Simulation summary

Crystal; Symmetry; System; Method; Remark; Result
LiOH; -; neutral O monovacancy (V_O) in a sheet, periodic cell with 24 atoms; DFT-PBE; -; "height between the outermost atoms 3.629 Å; mean outward shift of the defect site's first shell of neighbours -1.063 Å; largest shift of a host atom 1.063 Å"
InSbTe3; -; Pb on the Sb site (Pb_Sb) in a sheet, dopant: Pb, 14.3%; DFT-PBEsol; -; "height between the outermost atoms 7.181 Å; mean distance from the doped site to its 6 nearest neighbours 3.169 Å; change in area per atom -0.552 %"
PdS2; -; neutral S monovacancy (V_S) in a sheet, periodic cell with 24 atoms; DFT-r2SCAN; -; "height between the outermost atoms 1.425 Å; mean outward shift of the defect site's first shell of neighbours -0.217 Å; largest shift of a host atom 0.566 Å"
FeSe; -; P on the Se site (P_Se) in a sheet, dopant: P, 25%; DFT-PBEsol; doubtful; "height between the outermost atoms 2.785 Å; mean distance from the doped site to its 4 nearest neighbours 2.166 Å; change in area per atom -1.607 %"
W2MoS6; -; Bi substituting for W (site 1 of 2) in a sheet, 25% Bi; DFT-r2SCAN; -; "height between the outermost atoms 3.150 Å; mean distance from the doped site to its 6 nearest neighbours 2.687 Å; change in area per atom 9.665 %"
ordered Mg0.5Zn0.5H2O2; P2/m; two-dimensional structure, 1L; PBE+D3(BJ); -; "height between the outermost atoms 4.023 Å; lattice constant a 3.180 Å; lattice constant b 5.503 Å"
SrH2; -; (111) surface slab, t ≈ 10 Å, outermost H atoms replaced with Br; DFT-PBE; -; "height between the outermost atoms 10.43 Å; distance from a replaced site to the nearest atom of the rest of the film 2.996 Å"
SnPbSSe; -; neutral S on the Se site (S_Se) in a sheet, periodic cell with 36 atoms; DFT (LDA); -; "height between the outermost atoms 2.842 Å; mean outward shift of the defect site's first shell of neighbours -0.048 Å; largest shift of a host atom 0.087 Å"
HfNbSe4; -; Br on the Se site (Br_Se) (next to 1 Hf and 2 Nb) in a sheet, dopant: Br, 12.5%; DFT-PBE; doubtful: the cells may differ in a second way, such as a distortion that only some of them made, so their differences needn't come from the stated change; "height between the outermost atoms 3.467 Å; mean distance from the doped site to its 3 nearest neighbours 2.816 Å; change in area per atom 2.074 %"
H2Al2S3O; -; sheet; DFT-PBEsol; -; "height between the outermost atoms 5.449 Å; lattice constant a 3.255 Å; lattice constant b 4.991 Å; mean distance from O to its nearest neighbour 1.789 Å; mean distance from S to its nearest neighbour 1.677 Å"
VOCl; -; Se on the Cl site (Se_Cl) in a sheet, dopant: Se, 12.5%; DFT-PBEsol; -; "height between the outermost atoms 5.258 Å; mean distance from the doped site to its 2 nearest neighbours 2.335 Å; change in area per atom -1.135 %"
Ge5SiAsP5; -; neutral As on the P site (As_P) (site 3 of 5) in a sheet, periodic cell with 36 atoms; DFT-PBE; -; "height between the outermost atoms 5.019 Å; mean outward shift of the defect site's first shell of neighbours 0.022 Å; largest shift of a host atom 0.041 Å"
MnBi2Te4; -; neutral Bi on the Mn site (Bi_Mn) in a sheet, periodic cell with 28 atoms; DFT-PBEsol; -; "height between the outermost atoms 10.97 Å; mean outward shift of the defect site's first shell of neighbours 0.222 Å; largest shift of a host atom 0.284 Å"
VCr2SeSTe4; -; neutral Cr on the Te site (Cr_Te) (site 2 of 4) in a sheet, periodic cell with 27 atoms; DFT-PBEsol; "not the ground state; doubtful"; "height between the outermost atoms 3.895 Å; mean outward shift of the defect site's first shell of neighbours 0.065 Å; largest shift of a host atom 0.198 Å"
WSSe; -; neutral W monovacancy (V_W) in a sheet, periodic cell with 36 atoms; DFT-r2SCAN; -; "height between the outermost atoms 3.264 Å; mean outward shift of the defect site's first shell of neighbours 0.053 Å; largest shift of a host atom 0.127 Å"
GeSb2SeTe3; -; neutral Te monovacancy (V_Te) (next to 3 Ge and 3 Sb) in a sheet, periodic cell with 28 atoms; DFT-PBEsol; -; "height between the outermost atoms 10.60 Å; mean outward shift of the defect site's first shell of neighbours -0.093 Å; largest shift of a host atom 0.343 Å"
GaSe; -; neutral Ga monovacancy (V_Ga) in a sheet, 36-atom simulation cell, biaxially strained in-plane by -0.8%; DFT-PBEsol; -; "height between the outermost atoms 4.929 Å; mean outward shift of the defect site's first shell of neighbours -0.648 Å; largest shift of a host atom 1.185 Å"
SnO; -; Sb on the Sn site (Sb_Sn) in a sheet, dopant: Sb, 12.5%; DFT-PBEsol; -; "height between the outermost atoms 2.435 Å; mean distance from the doped site to its 4 nearest neighbours 2.100 Å; change in area per atom -0.650 %"
brucite (MgH2O2); -; two-dimensional structure, 3-layer; PBE+D3(BJ); -; "height between the outermost atoms 13.24 Å; mean spacing of the layers 4.608 Å"
BiSb3Te6; -; neutral Te vacancy (site 1 of 6) in a sheet, 20-atom cell; DFT-PBEsol; -; "height between the outermost atoms 7.347 Å; mean outward shift of the defect site's first shell of neighbours -0.087 Å; largest shift of a host atom 0.245 Å"
MoTe2; -; Re on the Mo site (Re_Mo) in a sheet, dopant: Re, 8.33%; DFT (LDA); -; "height between the outermost atoms 3.623 Å; mean distance from the doped site to its 6 nearest neighbours 2.653 Å; change in area per atom 0.551 %"
BiInSe3; -; neutral In-on-Bi antisite in a sheet, 35-atom cell; DFT-PBEsol; -; "height between the outermost atoms 6.648 Å; mean outward shift of the defect site's first shell of neighbours -0.140 Å; largest shift of a host atom 0.143 Å"
SnGeBi4Se8; -; Pb substituting for Bi (site 3 of 4) in a sheet, 12.5% Pb; DFT-r2SCAN; -; "height between the outermost atoms 10.76 Å; mean distance from the doped site to its 6 nearest neighbours 3.056 Å; change in area per atom 0.546 %"
Sc2SeTe2; -; neutral Te-on-Se antisite in a sheet, 35-atom cell; DFT-PBE; -; "height between the outermost atoms 6.767 Å; mean outward shift of the defect site's first shell of neighbours 0.103 Å; largest shift of a host atom 0.104 Å"
TiAsCl; -; neutral As monovacancy (V_As) in a sheet, periodic cell with 36 atoms; DFT-PBEsol; -; "height between the outermost atoms 3.094 Å; mean outward shift of the defect site's first shell of neighbours 0.177 Å; largest shift of a host atom 0.178 Å"
matlockite-type CaHBr; -; two-dimensional structure, 2-layer; PBE+D3(BJ); doubtful; "height between the outermost atoms 13.08 Å; mean spacing of the layers 7.812 Å"
ordered PtSe1.5Te0.5; -; neutral Pt on the Te site (Pt_Te) in a sheet, periodic cell with 24 atoms; DFT-PBEsol; -; "height between the outermost atoms 7.487 Å; mean outward shift of the defect site's first shell of neighbours -0.092 Å; largest shift of a host atom 0.188 Å"
ScBiSb2Te6; -; neutral Bi on the Te site (Bi_Te) (site 5 of 6) in a sheet, periodic cell with 20 atoms; DFT-r2SCAN; -; "height between the outermost atoms 7.462 Å; mean outward shift of the defect site's first shell of neighbours -0.065 Å; largest shift of a host atom 0.111 Å"
TaSn2S3Se3; -; neutral Sn monovacancy (V_Sn) (next to 2 S and 4 Se) in a sheet, periodic cell with 27 atoms; DFT-PBE; -; "height between the outermost atoms 3.438 Å; mean outward shift of the defect site's first shell of neighbours 0.011 Å; largest shift of a host atom 0.415 Å"
YCI; -; N on the C site (N_C) in a sheet, dopant: N, 25%; DFT-r2SCAN; -; "height between the outermost atoms 6.970 Å; mean distance from the doped site to its nearest neighbour 1.350 Å; change in area per atom 0.409 %"
GaTe; -; neutral Te on the Ga site (Te_Ga) in a sheet, periodic cell with 36 atoms; DFT-PBEsol; -; "height between the outermost atoms 5.825 Å; mean outward shift of the defect site's first shell of neighbours 0.262 Å; largest shift of a host atom 0.893 Å"
BiSbSe3; -; neutral Bi monovacancy (V_Bi) in a sheet, periodic cell with 35 atoms; DFT-r2SCAN; -; "height between the outermost atoms 7.052 Å; mean outward shift of the defect site's first shell of neighbours 0.083 Å; largest shift of a host atom 0.292 Å"